First-principles data

Q: What does rev-vdW-DF2 give for the band of the antisymmetric Si-C stretch of CH3 bonded to Si (mixed with the rock of CH3 bonded to Si; one mode per cell) at the reacting site after the step SiMe3(NMe2) → SiMe3* + NMe2* on clean p(2×2)-reconstructed Si(100) surface with asymmetric dimers (lateral cell size 1.2 nm²) (remark: not checked against measurements; the product may have lower forms)?
A: The integrated IR absorption intensity per cell, polarised along the surface normal is 0.5 km/mol.

Q: What does GGA-PBEsol give for the band of the Si-O stretch of OH bonded to Si (mixed with the motion of the slab's own bonds; the higher in wavenumber of 2 such; one mode per cell) at the reacting site after the step O-H* + HfCp(NMe2)3 → O-Hf(C5H5)(NMe2)2* + HNMe2 on hydroxylated (101) face of α-cristobalite SiO<sub>2</sub> with 4.9 OH nm⁻² present as single silanols (lateral cell size 1.6 nm²) (remark: not checked against measurements; the product may have lower forms; rough, from few k-points)?
A: The infrared intensity per cell, sum of the two in-plane polarizations is 150 km/mol.